Calculations on tetrakis(dimethylamido)zirconium adsorbed on a full inhibitor layer of acetic acid (bound by AcOH → C2H3O2* + ½ H2; 5.6 per nm²), less one molecule per cell, on TiN(100) (clean surface) (in-plane cell area 1.78 nm²) with r2SCAN+rVV10 (remark: not checked against measurements; its electronic state is in doubt) yield a molecular adsorption energy (negative if bound) of -1.23 eV.

Calculations on H2O adsorbed on a full inhibitor layer of pivalic acid (bound by tBuCOOH + OH* → C5H9O2* + H2O; 2.8 per nm²) on OH-terminated amorphous SiO<sub>2</sub> (4.1 OH nm⁻²) (in-plane cell area 1.45 nm²) with r2SCAN+rVV10 (remark: this method missed its lab check on layers' densities and losses; one patch of a glass that a learned potential made; the slab has a lower form) yield a molecular adsorption energy (negative if bound) of -0.50 eV.

With optB88-vdW//r2SCAN+rVV10, we obtain for butanal adsorbed on W (110), bare (in-plane cell area 1.13 nm²) (remark: not checked against measurements) a molecular adsorption energy (negative if bound) of -2.26 eV.

Calculations on B2H6 adsorbed on pristine Si<sub>0.5</sub>Ge<sub>0.5</sub>(100) with tilted dimers in a p(2×2) arrangement (in-plane cell area 1.22 nm²) with optB88-vdW//r2SCAN+rVV10 (remark: not checked against measurements; one random arrangement of the alloy) yield a molecular adsorption energy (negative if bound) of -0.41 eV.